We ran r2SCAN on Ag diffusion by exchange with a vacancy in hexagonal Ti3SiC2 (P63/mmc) (on Si's site, paired with a vacancy of Si) (remark: this method missed its lab check; diffusion in real samples may be far faster) and found that its activation energy of diffusion with equilibrium vacancies, referenced to bulk Si is 2.71 eV.
When Au diffusion by exchange with a vacancy in cubic RhAl (Pm-3m) (on Al's site, paired with a vacancy of Al, rich limits set by the pure elements or spontaneous vacancies, ignoring other compounds) is calculated with RPBE on r²SCAN geometries (remark: the same calculation in r2SCAN missed its lab check; diffusion in real samples may be far faster), the activation energy of diffusion with equilibrium vacancies, Rh-rich is 2.44 eV and the activation energy of diffusion with equilibrium vacancies, Al-rich is 4.03 eV.
We ran PBEsol on r²SCAN geometries on Nb diffusion by exchange with a vacancy in cubic ScAl (Pm-3m) (on Sc's site, paired with a vacancy of Sc, rich limits set by the pure elements or spontaneous vacancies, ignoring other compounds) (remark: the same calculation in r2SCAN missed its lab check; the whole cell distorts, so it may depend on the cell's size; diffusion in real samples may be far faster) and found that its activation energy of diffusion with equilibrium vacancies, Sc-rich is 2.96 eV and its activation energy of diffusion with equilibrium vacancies, Al-rich is 2.03 eV.
When Ge migration by the vacancy mechanism in RuSi (Pm-3m) (on Si's site, paired with a vacancy of Si, rich limits set by the pure elements or spontaneous vacancies, ignoring other compounds) is calculated with optB86b-vdW on r²SCAN geometries (remark: the same calculation in r2SCAN missed its lab check; diffusion in real samples may be far faster), the activation energy of diffusion with equilibrium vacancies, Ru-rich is 1.71 eV and the activation energy of diffusion with equilibrium vacancies, Si-rich is 2.32 eV.